Calculated properties

AlKSeS in P-1 (ordered P-1 structure with 71% unlike-atom pairs) was studied in PET-OMAD-S (machine-learned potential), where its energy relative to the C2 order equals -0.749 meV/atom.
Ag5Hf in P4/mmm was studied in TM, where its reflectance at 589 nm equals 76.12 %, its refractive index at 589 nm equals 1.127, its refractive index at 193 nm equals 1.027 and its extinction coefficient at 193 nm equals 1.425.